Calculated properties

Ga-on-As defect near the interface of Al₂O₃ on an As-terminated GaAs(001) substrate, 3.4 Å into the GaAs from interface 2, the lower As-terminated (001) face of GaAs against Al2O3, at a site bonded to 4 Ga; TASK (remark: one site in one model; shallow levels aren't counted); preferred charge state in the p-type limit (Fermi level at the GaAs VBM): 0.00 e; stable defect charge state at EF = EC of GaAs: -2 e
interstitial H near the pseudomorphic Al₀.₂₅Ga₀.₇₅As/GaAs(001) interface, interface 2, 7.0 Å into the GaAs, charge-dependent bonding: 1 As + 1 Ga (q = +1), 1 Ga (q = -1); r²SCAN (remark: one site in one model; shallow levels aren't counted; its depth differs with its charge); preferred charge state in the p-type limit (Fermi level at the GaAs VBM): 1 e; stable defect charge state at EF = EC of GaAs: -1 e